crystal  space group  case  functional  remark  result
Mg2Cd2TeSe3  C2  substitutional Cu on the Cd site  r2SCAN+rVV10, against HSE06's band edges  -  position of the defect's donor level below E_CBM 2.20 eV; acceptor ionization energy ΔEA from the valence band edge 1.04 eV; min(ET − EV, EC − ET) for the deepest defect level 1.04 eV; defect emission peak energy 1.14 eV; defect capture barrier Eb (classical) 1.60 eV
Ag2In2Te3Se  C2  interstitial Cl  r2SCAN+rVV10, against HSE06's band edges  -  position of the defect's donor level below E_CBM 0.44 eV; acceptor ionization energy ΔEA from the valence band edge 0.51 eV; min(ET − EV, EC − ET) for the deepest defect level 0.44 eV
In2S3  I4_1/amd  substitutional Ca on the In site  r2SCAN, against HSE06's band edges  -  position of the defect's donor level below E_CBM 1.10 eV; acceptor ionization energy ΔEA from the valence band edge 0.77 eV; min(ET − EV, EC − ET) for the deepest defect level 0.77 eV
Ruddlesden-Popper Sr2TiO4  -  substitutional Sb on the Ti site  a hydrogen-like model (on r2SCAN's band mass)  a hydrogen-like estimate  position of the defect's donor level below E_CBM 0.00 eV; min(ET − EV, EC − ET) for the deepest defect level 0.00 eV
ordered In0.25Al0.75As  P-43m  substitutional Co on the Al site  r2SCAN, against HSE06's band edges  -  position of the defect's donor level below E_CBM 1.95 eV; acceptor ionization energy ΔEA from the valence band edge 0.54 eV; min(ET − EV, EC − ET) for the deepest defect level 0.54 eV; defect emission peak energy 1.43 eV; defect capture barrier Eb (classical) 2.39 eV
LuTa3O9  P2_1/m  interstitial Cu  r2SCAN, against HSE06's band edges  -  position of the defect's donor level below E_CBM 0.18 eV; min(ET − EV, EC − ET) for the deepest defect level 2.33 eV
orthorhombic Y2W3O12  Pbcn  interstitial H  r2SCAN, against HSE06's band edges  -  position of the defect's donor level below E_CBM 1.79 eV; acceptor ionization energy ΔEA from the valence band edge 4.36 eV; min(ET − EV, EC − ET) for the deepest defect level 1.79 eV; formation energy of interstitial H⁺ with the Fermi level at the valence band maximum (H2 gas reference) -2.22 eV
alpha-BiTaO4  -  substitutional Zr on the Ta site  r2SCAN, against HSE06's band edges  -  position of the defect's donor level below E_CBM 3.67 eV; min(ET − EV, EC − ET) for the deepest defect level 0.78 eV; dopant acceptor ionisation energy from the valence-band edge 0.78 eV
MgIn2SnAs4  I-42m  interstitial Cd  a hydrogen-like model (on r2SCAN+rVV10's band mass)  a hydrogen-like estimate  position of the defect's donor level below E_CBM 0.01 eV; min(ET − EV, EC − ET) for the deepest defect level 0.02 eV
CdZnSi2P4  I-4  interstitial H  r2SCAN, against HSE06's band edges  -  position of the defect's donor level below E_CBM 0.63 eV; min(ET − EV, EC − ET) for the deepest defect level 0.63 eV; acceptor ionization energy ΔEA from the valence band edge 1.50 eV; formation energy of H_i⁺ at the VBM 0.46 eV
KNa2Sb  Fm-3m  interstitial H  r2SCAN+rVV10, against HSE06's band edges  -  position of the defect's donor level below E_CBM 0.36 eV; acceptor ionization energy ΔEA from the valence band edge 1.17 eV; min(ET − EV, EC − ET) for the deepest defect level 0.36 eV; formation energy of H_i⁺ at the VBM 0.84 eV
Zn3TeSe2  Cc  interstitial C  r2SCAN+rVV10, against HSE06's band edges  -  position of the defect's donor level below E_CBM 1.71 eV; acceptor ionization energy ΔEA from the valence band edge 1.69 eV; min(ET − EV, EC − ET) for the deepest defect level 0.58 eV
n = 3 Ruddlesden–Popper Sr4Ti3O10  -  substitutional Sc on the Ti site  r2SCAN, against HSE06's band edges  -  position of the defect's donor level below E_CBM 3.10 eV; acceptor ionization energy ΔEA from the valence band edge 0.43 eV; min(ET − EV, EC − ET) for the deepest defect level 0.43 eV
LuAG (Lu3Al5O12)  -  interstitial Sc  r2SCAN, against HSE06's band edges  -  position of the defect's donor level below E_CBM 0.85 eV; acceptor ionization energy ΔEA from the valence band edge 5.79 eV; min(ET − EV, EC − ET) for the deepest defect level 1.71 eV
AgCd2AlTe4  I-42m  substitutional Ge on the Te site  r2SCAN+rVV10, against HSE06's band edges  -  position of the defect's donor level below E_CBM 1.55 eV; acceptor ionization energy ΔEA from the valence band edge 0.70 eV; min(ET − EV, EC − ET) for the deepest defect level 0.70 eV
ordered In0.5Al0.5P  P-4m2  interstitial N  r2SCAN, against HSE06's band edges  -  position of the defect's donor level below E_CBM 2.09 eV; acceptor ionization energy ΔEA from the valence band edge 1.15 eV; min(ET − EV, EC − ET) for the deepest defect level 1.12 eV
Hg2Cd3SeS4  I-4m2  Tl on Hg's site  a hydrogen-like model (on r2SCAN+rVV10's band mass)  a hydrogen-like estimate  position of the defect's donor level below E_CBM 0.01 eV; min(ET − EV, EC − ET) for the deepest defect level 0.01 eV
Ga7BN8  Cm  substitutional C on the N site  r2SCAN, against HSE06's band edges  -  position of the defect's donor level below E_CBM 2.92 eV; acceptor ionization energy ΔEA from the valence band edge 1.20 eV; min(ET − EV, EC − ET) for the deepest defect level 1.20 eV
ordered Hf0.75Ti0.25O2  I-42m  substitutional Po on the Ti site  r2SCAN, against HSE06's band edges  -  position of the defect's donor level below E_CBM 3.50 eV; min(ET − EV, EC − ET) for the deepest defect level 1.66 eV; defect emission peak energy 2.66 eV; defect capture barrier Eb (classical) 2.10 eV
Ba2Ta2O7  Cmcm  substitutional Ga on the Ta site  r2SCAN, against HSE06's band edges  -  position of the defect's donor level below E_CBM 2.75 eV; acceptor ionization energy ΔEA from the valence band edge 2.15 eV; min(ET − EV, EC − ET) for the deepest defect level 2.15 eV
Sr2Bi2Se5  P-3m1  interstitial As  r2SCAN+rVV10, against HSE06's band edges  -  position of the defect's donor level below E_CBM 0.25 eV; acceptor ionization energy ΔEA from the valence band edge 0.99 eV; min(ET − EV, EC − ET) for the deepest defect level 0.48 eV
Ag2HgGeTeS3  Cm  interstitial F  r2SCAN+rVV10, against HSE06's band edges  -  position of the defect's donor level below E_CBM 0.66 eV; acceptor ionization energy ΔEA from the valence band edge 0.14 eV; min(ET − EV, EC − ET) for the deepest defect level 0.14 eV
Ba2ErBiO6  C2/m  substitutional Ti on the Bi site  r2SCAN, against HSE06's band edges  4f levels left out  position of the defect's donor level below E_CBM 2.43 eV; acceptor ionization energy ΔEA from the valence band edge 1.24 eV; min(ET − EV, EC − ET) for the deepest defect level 1.24 eV
LiNb3O8  P21/c  W on Nb's site  r2SCAN, against HSE06's band edges  -  position of the defect's donor level below E_CBM 0.68 eV; min(ET − EV, EC − ET) for the deepest defect level 0.68 eV; defect emission peak energy 3.13 eV; defect capture barrier Eb (classical) 3.00 eV